According to HSE06, monoclinic CaGe2O5 (shear strain of +3.6% between the [100] and [010] directions) has a theoretical band gap of 4.6 eV.